| crystal | space group | case | theory | result |
|---|---|---|---|---|
| RbAs4N3O6 | P6/mmm | - | DD-r2SCANH | calculated direct gap E_g,dir 5.670 eV; median ħω of optical transitions 10.13 eV |
| trigonal NaLiZnO2 | P3m1, No. 156 | uniaxial [0001] strain of -2.4% | HSE | calculated direct gap E_g,dir 3.425 eV; harmonic average of the effective mass of holes over crystal directions 1.138 mₑ; strain energy E_s 2.399 meV atom⁻¹; uniaxial stress σ (positive in tension) -2.701 GPa |